Simulation summary

SnWO₅ (Pc) by DFT (PBE) → E_form -1.79 eV per atom
SiZrO₄ (R3̄m) by DFT (PBE) (remark: doubtful: it includes the strain energy of another functional's geometry) → E_form -2.38 eV per atom; vs experiment: SiZrO4 (phase not stated): formation enthalpy = -2023.8 kJ/mol, or -3.4959 eV/atom (298 K)
FeRu (P4/nmm) by DFT (PBEsol) → E_form 0.11 eV per atom
ZrSSe (P3m1) by DFT-LDA (remark: doubtful: it includes the strain energy of another functional's geometry) → E_form -1.51 eV per atom
YbZrS2F2 (P4mm) by DFT (PBEsol) → E_form -2.77 eV per atom
Ba2ScTaO6 (P4/mmm) by DFT (PBEsol) → E_form -3.24 eV per atom
RbYOS (Pmm2) by DFT (PBE) (remark: doubtful: it includes the strain energy of another functional's geometry) → E_form -2.03 eV per atom
FeZn₃C₄ (Immm) by DFT (PBEsol) → E_form 0.76 eV per atom
ZrMn₆Al₃As₃ (P6̄m2) by PET-OMat-S (machine-learned potential) → E_form -0.35 eV per atom
Zr2Si4C5 (R-3m) by rVV10 → E_form -0.17 eV per atom
InGaAlN3 (Cm) by PET-OMat-S (machine-learned potential) → E_form -0.58 eV per atom
MgZn2Te3 (P3m1) by DFT (PBE) → E_form -0.59 eV per atom